Simulation summary

At the DFT-PBE level, tetragonal VO<sub>2</sub> [I4<sub>1</sub>/amd, No. 141] shows an E<sub>form</sub> of -2.47 eV per atom. In experiments on VO2 (P21/c), the formation enthalpy is -716.1 kJ/mol (298 K).
According to DFT-r2SCAN, Te2V2O9 [Fdd2] has a largest atomic spin magnetic moment of 0.000 μ_B.